Calculated properties

amorphous InGaZnO4, O atom (neighbours Zn at 1.93 Å (which has 4 O), In at 2.07 Å (5 O), In at 2.11 Å (4 O); 3.02 Å from the defect) at an O vacancy (charge +1; the missing O was bonded to 2 In and 2 Zn; nearest metals In at 2.1 Å, Zn at 2.4 Å, In at 2.4 Å, Zn at 2.8 Å and Zn at 3.8 Å)
functional: r2SCAN
remark: a learned potential made the glass; it may ionize in a larger cell; this form is never the stable one in HSE06
net s spin on the atom (in its PAW sphere): 0.008 electrons
net p spin on the atom (in its PAW sphere): 0.039 electrons